When InGa₃O₆ [#146] is calculated with PBE, the volume per atom is 10.8 Å³ per atom.